Computed values

Calculations on SnTe3 in #123 with DFT-LDA yield a density of states within about 0.2 eV of the Fermi energy of 0.469 states/eV per atom.
With HSE06 hybrid DFT, we obtain for the (110) surface of Mo3Cr4 in I4/mmm (4.2 Å film) a density of states within about 0.2 eV of the Fermi energy of 0.801 states/eV per atom.
With HISS+SOC, we obtain for a (100)-oriented surface of Nb2TaC3 in #129 (thickness t = 4.7 Å) a density of states within about 0.2 eV of the Fermi energy of 0.368 states/eV per atom.
With LDA (VWN), we obtain for a (0001)-oriented surface of Ga3Cu3Pd in #176 (thickness t = 10.4 Å) a density of states within about 0.2 eV of the Fermi energy of 0.399 states/eV per atom.
Calculations on a sheet of TaMoS4 in Pc (1 layer) with r2SCAN+D3(BJ) yield a density of states within about 0.2 eV of the Fermi energy of 0.454 states/eV per atom.
Calculations on a (110)-oriented surface of Pt5Ru3 in #123 (thickness t = 3.8 Å) with r2SCAN meta-GGA (remark: doubtful) yield a density of states within about 0.2 eV of the Fermi energy of 1.265 states/eV per atom.
Calculations on a (001)-oriented surface of Ni2Fe3 in #53 (thickness t = 11.3 Å) with r2SCAN+rVV10 yield a density of states within about 0.2 eV of the Fermi energy of 0.685 states/eV per atom, a spin polarization P close to the Fermi level of -61.55 % and a highest spin magnetic moment among all atomic sites of 3.002 Bohr magnetons.
Calculations on a (100)-oriented surface of CuPt2 in #62 (thickness t = 7.6 Å) with HSE06 hybrid DFT yield a density of states within about 0.2 eV of the Fermi energy of 0.558 states/eV per atom.
With HISS, we obtain for PtZr3N in #63 a density of states within about 0.2 eV of the Fermi energy of 0.385 states/eV per atom.
With r2SCAN meta-GGA, we obtain for Y2Mo2Ge2C in C2/m a density of states within about 0.2 eV of the Fermi energy of 0.256 states/eV per atom.
Calculations on a (100)-oriented film of Bi3La (film thickness ca. 9 Å, Miller indices {110} referred to the underlying tetragonal lattice) with v2-sregTM yield a density of states within about 0.2 eV of the Fermi energy of 0.623 states/eV per atom.
With GGA-PBEsol, we obtain for the (100) surface of Sc2Co2Si in Immm (3.8 Å film) a density of states within about 0.2 eV of the Fermi energy of 0.880 states/eV per atom.
Calculations on AuPt in #65 with EV93 yield a density of states within about 0.2 eV of the Fermi energy of 0.561 states/eV per atom and an average electron speed at the Fermi level of 6.992 10⁵ m/s.
Calculations on a (101)-oriented film of Al3Fe2Mn (film thickness ~8 Å, {310}-oriented with respect to the parent cubic axes, Cd in place of the outermost Al) with r2SCAN meta-GGA (remark: doubtful: the cell isn't fully relaxed) yield a density of states within about 0.2 eV of the Fermi energy of 0.701 states/eV per atom, a spin polarization P close to the Fermi level of -46.25 % and a highest spin magnetic moment among all atomic sites of 3.661 Bohr magnetons.
Calculations on a (010)-oriented surface of NiPt3Co4 in #71 (thickness t = 5.6 Å) with GGA-PBEsol yield a density of states within about 0.2 eV of the Fermi energy of 1.442 states/eV per atom, a spin polarization P close to the Fermi level of -66.01 % and a highest spin magnetic moment among all atomic sites of 1.988 Bohr magnetons.
Calculations on the (11-20) surface of W2RuIr4Cu in P3m1 (4.1 Å film) with HSE06 hybrid DFT yield a density of states within about 0.2 eV of the Fermi energy of 0.689 states/eV per atom.
With HSE06 hybrid DFT, we obtain for a (11-20)-oriented surface of In2Pd4LaMg in #166 (thickness t = 11.3 Å) a density of states within about 0.2 eV of the Fermi energy of 0.401 states/eV per atom.
With r2SCAN meta-GGA, we obtain for CuIr in #12 a density of states within about 0.2 eV of the Fermi energy of 1.020 states/eV per atom.
Calculations on InPd2SrSi in #129 with OFR2 yield a density of states within about 0.2 eV of the Fermi energy of 0.568 states/eV per atom.
Calculations on RhIr2Cr in #40 with r2SCAN+rVV10 yield a density of states within about 0.2 eV of the Fermi energy of 0.892 states/eV per atom, a spin polarization P close to the Fermi level of 25.30 % and a highest spin magnetic moment among all atomic sites of 2.449 Bohr magnetons.
Calculations on a (010)-oriented surface of Pd2ZrSi2 in #36 (thickness t = 5.6 Å) with r2SCAN meta-GGA yield a density of states within about 0.2 eV of the Fermi energy of 0.423 states/eV per atom.
With GGA-PBEsol, we obtain for a (001)-oriented surface of Ga3CuTi3 in #12 (thickness t = 13.4 Å) a density of states within about 0.2 eV of the Fermi energy of 0.765 states/eV per atom.
With GGA-PBEsol, we obtain for PdIrHf2 in #63 a density of states within about 0.2 eV of the Fermi energy of 0.695 states/eV per atom, a G_VRH of 45.53 GPa, a VRH Young's modulus of 126.0 GPa, a Poisson's ratio from the Hill-averaged bulk and shear moduli of 0.384, a polycrystalline longitudinal sound velocity of 3.992 km/s and a v_t (polycrystal) of 1.733 km/s.
Calculations on a (100) film of Ti2Pt2In (about 7 Å thick (on the ordered crystal's own axes), with Pd for the outermost Pt) with HSE06 hybrid DFT yield a density of states within about 0.2 eV of the Fermi energy of 0.643 states/eV per atom.